{"compound": "WMnCo2", "space_group": "Fm-3m", "method": "r²SCAN", "site magnetic moment (max.) [Bohr magnetons]": 3.52, "μ_0M_s [T]": 1.54, "magnitude of the spin polarisation P at the Fermi energy [%]": 34, "FM stabilisation energy against the most favourable competing order [meV per magnetic atom]": 123}
{"compound": "Al3AgO5", "space_group": "P21/c", "method": "r²SCAN", "V/N [Å^3/atom]": 10.0}